First-principles data

ZrCu<sub>2</sub>Cd [Fm-3m, no. 225], r2SCAN-relaxed structure by r²SCAN + SOC + Boltzmann transport with a constant mean free path (remark: the same calculation in r2SCAN missed its lab check) -> apparent carrier density 1/(e·abs(⟨R<sub>H</sub>⟩)) at 295 K 1.66 ×10²² cm⁻³, carrier Hall mobility normalised to a mean free path of 1 nm at 295 K 2.37 cm²/Vs